When gaseous MgPhCl⁻ (doublet, anion of: chloro(phenyl)magnesium) is calculated with ωB97X-D3(BJ), the Mg-C distance (center to ligand) is 2.152 Å, the Mg-Cl distance is 2.315 Å and the C-Mg-Cl angle is 113 degrees.